First-principles data

A free-standing 2D crystal of FeGaO2Br2 (on the lattice of FeGaO2Cl2) was studied in PBEsol, where its calculated band gap equals 0.3 eV.

Within HSE06, ordered LiTa0.5Nb0.5O3 in C2/c, No. 15 is found to have a calculated band gap of 5.3 eV.